Crystal	Space group	System	lab value	Theory	Result
Hg₃V₂O₆	No. 2	-	-	HSEsol	volume 15.7 Å³ per atom
NaAgIn₂Se₄	No. 166	-	-	r2SCAN+rVV10	energy of formation -0.74 eV per atom
MnFeS2	P-3m1	-	-	r2SCAN	shear modulus 46 GPa; Young's modulus 118 GPa
Ca3As2F4	Pmm2	-	-	r2SCAN	bulk modulus 71 GPa
zinc monosulfide (ZnS)	No. 136	temperature: 300	ZnS (phase not stated): thermal conductivity = 27 W/(m K) (grade ZnS(m))	Boltzmann equation in the hybrid HSE06	mean lattice thermal conductivity in HSE06 at 300 K 17.9 W/(m K); lattice thermal conductivity in its worst direction at 300 K by the Boltzmann equation in HSE06 15.88 W/(m K); ratio of the best direction's lattice thermal conductivity to the worst's at 300 K by the Boltzmann equation in HSE06 1.39; mean width of the phonons, as a share of their frequency, at 300 K by the Boltzmann equation in HSE06 1.99 %; share of the lattice thermal conductivity that is tunnelling between modes at 300 K by the Boltzmann equation in HSE06 0.64 %
FeB-type manganese monoboride	-	-	-	r2SCAN, quasi-harmonic to first order	mean linear thermal expansion at 300 K by r2SCAN 7.0 10⁻⁶/K; mean linear thermal expansion from 300 to 1000 K by r2SCAN 9.0 10⁻⁶/K; mean Grüneisen parameter at 300 K by r2SCAN 1.51; thermal pressure coefficient at 300 K by r2SCAN 5.28 MPa/K
Ho₆RuO₁₂	No. 148	-	-	r2SCAN	energy of formation -3.32 eV per atom
CrSi₂O₅	No. 62	-	-	r2SCAN	calculated least direct gap 3.04 eV